Simulation summary

revTPSS run on Mn2Pd12BiSb (I4/mmm), spins antiparallel between neighbouring (101) planes (remark: doubtful: it includes the strain energy of another functional's geometry) finished: energy relative to the FM-initialized state = 35.92 meV per Mn atom